Computed values

compound & symmetry & case & functional & strain energy [meV/atom] & mean in-plane stress σ∥ (positive = tensile) [GPa] \\
\hline
GaAl3P2As2 & Amm2 & -2.4% biaxial strain in the (010) plane, other dimensions held & r2SCAN & 16.43 & -5.317 \\